Calculated properties

Rh3Tl4 (#166) | DFT-HSE06 (remark: doubtful: it includes the strain energy of another functional's geometry) | formation energy per atom -0.05 eV/atom
Rb8AgAuBr6 (#71) | r2SCAN+rVV10 (remark: doubtful: it includes the strain energy of another functional's geometry) | formation energy per atom -1.58 eV/atom
Co4Si (#87), in the ferromagnetic phase | DFT-HSE06 (remark: doubtful: it includes the strain energy of another functional's geometry) | formation energy per atom -0.29 eV/atom
CdRhSi2 (#129) | DFT-PBEsol | formation energy per atom -0.30 eV/atom
Ru2CuNiAl4 (#99) | DFT-r2SCAN | formation energy per atom -0.62 eV/atom
CaAg2GeS4 (#121) | DFT-HSE06 | formation energy per atom -0.77 eV/atom
SrVNiAs2 (I-4m2) | MACE-MPA-0 (machine-learned potential) | formation energy per atom -0.70 eV/atom
Cs2BaCd2S4 (#12) | DFT-HSE06 | formation energy per atom -1.28 eV/atom